Calculated properties

rev-vdW-DF2 gives HCHO* on Cl-precovered Rh(111), 6.0 Cl nm⁻² (slab cell with a surface area of 1.01 nm²) a shortest O–Rh bond length between adsorbate and surface of 2.12 Å, a d_C–H of the adsorbed species of 1.10 Å and a d_C–O of the adsorbed species of 1.23 Å.